{"compound": "alpha-gallium oxide", "space_group": "R-3c, rhombohedral", "system": "N at the O position, q = +5, N displaced from the lattice site on relaxation, similar to a vacancy–interstitial complex", "method": "r2SCAN", "distance from N to O (the 2 nearest O among the neighbors of N and of its starting site) [Å]": 1.27, "stretching force constant between N and O (the 2 nearest O among the neighbors of N and of its starting site) [eV/Å²]": 36.5, "distance from N to Ga (the 2 nearest Ga among the neighbors of N and of its starting site) [Å]": 2.82, "stretching force constant between N and Ga (the 2 nearest Ga among the neighbors of N and of its starting site) [eV/Å²]": 0.4, "distance from N to Ga (the 3rd to 4th nearest Ga among the neighbors of N and of its starting site) [Å]": 3.23, "stretching force constant between N and Ga (the 3rd to 4th nearest Ga among the neighbors of N and of its starting site) [eV/Å²]": 0.5}